Calculated properties

compound  symmetry  case  functional  remark  result
monoclinic HfO2  P21/c  interstitial Mg, charge +2  hybrid DFT (HSE06)  -  on-site force constant of Mg along the softest direction 6.0 eV/Å²; Mg self-force constant in the principal direction of intermediate stiffness 19.7 eV/Å²; on-site IFC of Mg (stiffest axis) 28.9 eV/Å²
gallium dangling bond back-bonded to three N atoms with an Br atom added, near the interface of SiO₂ on the polar faces of GaN  -  depth 0.7 Å in the GaN, Ga-polar (0001) face against SiO₂, interface 1  hybrid DFT (HSE06)  one site in one model; the site was built around H, so may be tight; a lower structure may be missing; the passivant also bonds to other atoms; not checked against measurements  energy cost of removing the bound Br as a free atom with the Fermi energy at the valence band edge E_v of GaN 1.17 eV
dissociation of adsorbed PH₂ into adsorbed PH and H on the Al/Ru-terminated RuAl(110) surface  -  -  optB88-vdW//rev-vdW-DF2  not checked against measurements  ΔE_r (each adsorbed species calculated separately) -0.29 eV
Q³ α-cristobalite SiO₂(101) surface (4.9 SiOH nm⁻²)  -  band of the O-H stretch of hydrogen-bonded OH2 bonded to Mg (one mode per cell) at the reacting site before the step Mg-O-H* + HfCl4 → Mg-O-HfCl3* + HCl (earlier: MgCp2 binds at O-H and loses Cp as CpH, then H2O replaces the grafted group's Cp with OH, releasing CpH), 1.6 nm² supercell  DFT (PBEsol)  not checked against measurements; other bonds also changed, which the equation doesn't show; rough, from few k-points  in-plane infrared intensity I_x + I_y per cell 1200 km/mol
Cl interface diffusion at the Rh(111) ∥ α-quartz SiO₂(0001) CSL interface (O-terminated)  -  13:4 coincidence cell, rotation angle 13.9°, SiO₂ strained by -1.5% and -1.5%  RPBE  the same calculation in r2SCAN missed its lab check; an idealized interface; metastable, as the host can rebuild around the defect  energy of the Cl interstitial/interstitialcy relative to the lowest-energy Cl configuration there 1.03 eV
clean m-ZrO₂(001)  -  O atom (in ClMoO2; bonded to Mo, and to Zr of the surface; O-Mo 1.77 Å, O-surface Zr 2.20 Å) of reacted MoO2Cl2 (split into ClMoO2 (on O and Zr) and Cl (on Zr)), 0.93 nm⁻² coverage  r²SCAN on r²SCAN+rVV10 geometries  the surface is metastable, as it has a lower form; other products may be lower  ground-state Bader charge of O -0.95 e; O Bader charge (core-hole state, incl. hole charge) -0.65 e; Bader electrons gained by the adsorbate upon core-hole creation (overestimates the charge transfer) 0.40
zinc-blende indium(III) phosphide  -  O replacing P complexed with Si replacing In (O_P–Si_In), charge 0, atom: O with 1 Si at 1.62 Å and 1 In at 2.25 Å, part of the defect  PBEsol ΔSCF on r²SCAN geometries  such values missed their lab check; one k-point can split like atoms by about 0.3 eV  O 1s BE shift referenced to the oxygen-on-phosphorus defect with charge +1 -0.48 eV
Ru(10-10) with 1.1×10¹⁴ Br/cm² on its terrace  -  etch step *Ru + *Br → RuBr(g) (the Ru is an adatom, and takes Br from the terrace), surface unit cell of 0.92 nm²  r²SCAN+rVV10  not checked against measurements; another form of the site takes a further ligand with no barrier; its electronic state is in doubt; r2SCAN+rVV10's magnetism here may be an artefact  forward activation energy 0.41 eV; reverse reaction barrier with the products still adsorbed 0.54 eV
amorphous InGaZnO₄ with 6.9 OH/nm²  -  band of the scissor of SiH2 bonded to N and O (one mode per cell) at the reacting site before the step O-SiH2(NHtBu)* + H2O → O-SiH2(OH)* + tBuNH2 (earlier: SiH2(NHtBu)2 binds at O-H and loses NHtBu as tBuNH2), 1.2 nm² supercell  DFT (PBEsol)  such values missed their lab check in r2SCAN+rVV10; one small patch, and a learned potential made the glass  harmonic vibrational frequency 897 1/cm
isolated slab with 6 metal-atom layers built from bulk ferroelectric Pca21 ZrO₂ in the (001) orientation  -  c as the polar axis, 1×2 supercell of area 53 Å², positive and negative faces capped with 2 OH⁻ and 2 H⁺ respectively, 1 Zr replaced by Hf in the cation layer nearest the negative face  one-shot HSE06 on r²SCAN+rVV10 orbitals and geometries  the same calculation in r2SCAN+rVV10 missed its lab check  segregation energy from the film's middle (negative if favorable) 0.021 eV per Hf
single adsorbed tantalum atom on (111)-oriented gold strained 3% in biaxial tension  -  -  DFT (PBEsol)  not checked against measurements; the adatom is metastable, as it's lower once it enters or rearranges the surface  adatom–surface atom exchange barrier, E_ex 0.090 eV
SrHfO₃ (perovskite, 8 f.u.) with 1 La-for-Sr and 1 Na-for-Sr substitutions  -  lowest in energy of the configurations tested, no applied stress, space group Pm, referred to pseudocubic axes a ≤ b ≤ c  DFT (PBEsol)  not checked against measurements  a-axis lattice constant 4.060 Å; b lattice parameter 4.062 Å; c lattice parameter 4.066 Å; formula-unit volume 67.04 Å3; avg. ∠M–X–M (X = anion linking MX₆ octahedra) 155.2 degrees; maximum lattice angle deviation from 90° 0.5 degrees
amorphous ternary oxide containing indium and gallium in a mole ratio of 2 to 1  -  In atom (bonded to 6 O; 2.71 Å from the defect) at interstitial H (charge -1; as a hydroxyl; nearest metals Ga at 2.4 Å, In at 2.5 Å, In at 2.7 Å, In at 2.7 Å and In at 2.8 Å)  HSE06 on r²SCAN geometries  such values missed their lab check, which had only other elements; a learned potential made the glass; metals trap two of the electrons, and in HSE06 such forms are almost never as stable as charge +1  ¹¹⁵In nuclear quadrupole coupling constant (C_Q) -112 MHz
In-Ga-Zn oxide (amorphous, 5:1:6 metal atomic ratio)  -  O atom (bonded to 3 In and 1 Zn; 3.84 Å from the defect) at an O vacancy with one H 3.3 Å away (charge -1; as H on metal; the missing O was bonded to 2 In and 2 Zn; the metals nearest to the vacant site are In at 1.6 Å, Zn at 1.8 Å, Zn at 2.0 Å, Zn at 2.3 Å and Zn at 3.6 Å)  DFT (r2SCAN)  such values missed their lab check; a learned potential made the glass; it may ionize in a larger cell; metals trap two of the electrons, and in HSE06 such forms are almost never as stable as charge +1  ¹⁷O quadrupolar coupling constant C_Q 2.02 MHz; asymmetry η_Q of the quadrupole coupling tensor 0.12
transition state of the gas-phase ligand exchange Rh(Me-amd)(CO)2 + GeH4 → RhH(CO)2 + GeH3N(C(CH3)(NCH3))(CH3)  -  singlet path; Me-amd: N,N'-dimethylacetamidinate  ωB97X-D3(BJ)  -  Ge-N distance (forming bond) 2.69 Å; MBO(Ge···N) for the bond being formed 0.13
a shorted capacitor of polar (Pca21) ZrO2 (001) on Ti-ended TiN(111) and under Mo(110)  -  8 cation planes thick, rock-salt TiN and bcc Mo strained to fit the film, abrupt single-domain model, polarization counted from cubic fluorite, polarized away from the top interface, at the interface that the polarization points toward  r²SCAN+rVV10  not checked against measurements; the film reconstructed here  area-normalised count of contacts from film oxygen to electrode titanium 22.5 per nm²; closest O(film)···Ti(electrode) contact 2.01 Å; average O(film)–Ti(electrode) contact distance 2.15 Å; area-normalised count of contacts from film zirconium to electrode titanium 23.8 per nm²; closest Zr(film)···Ti(electrode) contact 2.75 Å; average Zr(film)–Ti(electrode) contact distance 3.25 Å
(0001) face of bare cobalt  -  ordered monolayer of the carboxylic acid C12H25NO2 (R-COOH → RCOO* + ½ H2, R = 11-aminoundecyl), 3.81 molecules/nm², 1 per cell  optB88-vdW on rev-vdW-DF2 geometries  this kind of calculation missed its lab check; such changes were mostly too negative; noisy by about 0.05 eV  work function shift relative to the uncoated surface -1.89 eV
Hf(C5H5)(NMe2)3 on clean palladium (111)  -  not dissociated, surface concentration 0.95E14 cm-2  r²SCAN+rVV10  -  Bader net charge on the adsorbed molecule or its fragments 0.38 e; adsorbate-induced work function change -2.00 eV
BeO (beryllia)  P6₃mc  wurtzite phase, under pure shear stress on the (0001) plane in the [1-100] direction  DFT (r2SCAN)  -  E_strain at shear strain γ = 21% 124.6 meV atom⁻¹; E_strain at shear strain γ = 24.5% 163.4 meV atom⁻¹; E_strain at shear strain γ = 28% 204.4 meV atom⁻¹; E_strain at shear strain γ = 31.5% 246.6 meV atom⁻¹
excess oxygen atom in a-W₃₉Si₂₃N₃₈  -  one simulation cell, preferred (lowest-energy) site, with Si at 1.61 Å, Si at 1.62 Å and N at 2.50 Å, ZPE neglected  PBEsol on rescaled r²SCAN geometries  not checked against measurements; a site's energy may be too low, if the glass itself settled; a cell of the glass isn't fully settled; a most stable site has a host atom moved to another place, and a lower one may have been missed; a learned potential made the glass  dissolution energy per atom from gaseous triplet O₂ at the most stable site -3.52 eV
gas-phase dissociative ionization e⁻ + La(iPr-fmd)3 → La(iPr-fmd)2⁺ + iPr-fmd + 2 e⁻  -  iPr-fmd: N,N'-diisopropylformamidinato  PBE0-D3(BJ)//ωB97X-D3(BJ)  not checked against measurements  thermochemical onset at 0 K 8.85 eV
In-Ga-Zn oxide (amorphous, 3:1:2 metal atomic ratio)  -  Zn atom (neighbours O at 1.90, 1.90 and 1.94 Å; H at 1.84 Å; nearest metal Ga at 2.92 Å; 1.84 Å from the defect) at an O vacancy holding two H (charge +2; as one H on metal and a hydroxyl; the missing O was bonded to 1 In and 2 Zn; nearest metals Zn at 1.9 Å, Zn at 2.0 Å, In at 2.1 Å, In at 3.3 Å and Ga at 3.4 Å)  LAK on r²SCAN geometries  such values missed their lab check; a learned potential made the glass; the sign means little, as η is near 1  nuclear quadrupole coupling constant C_Q of ⁶⁷Zn 23.2 MHz; asymmetry η_Q of the quadrupole coupling tensor 0.95
amorphous ternary oxide containing gallium and zinc in a mole ratio of 1 to 5  -  O atom (bonded to 1 Ga and 2 Zn; to 1 Ga and 3 Zn without the defect; 3.26 Å from the defect) at an O vacancy holding two H (charge 0; as two H on metals; the missing O was bonded to 2 Ga and 1 Zn; nearest metals Ga at 1.8 Å, Zn at 2.0 Å, Ga at 2.8 Å, Zn at 3.2 Å and Zn at 3.3 Å)  HSE06 on r²SCAN geometries  such values missed their lab check; a learned potential made the glass; includes a lasting rearrangement of the glass  ¹⁷O quadrupolar coupling constant C_Q 3.03 MHz
bare Si(100), with buckled dimers (p(2×2))  -  one impact of a neutral 25 eV Xe atom, incident along the normal, on a line that passes 1.79 Å from Si at the top and 0.84 Å from Si 1.4 Å below the top, slab at 0 K, at the moment of the greatest force on the projectile  DFT (r2SCAN)  not checked against measurements; one trajectory, not a mean  E_pot relative to the resting slab plus the isolated projectile 6.42 eV